Calculated properties

TiSiO4 in Cmmm by r²SCAN => density ρ 4.26 g/cm3, energy relative to the most stable decomposition products 142 meV atom⁻¹, cohesive energy 6.48 eV atom⁻¹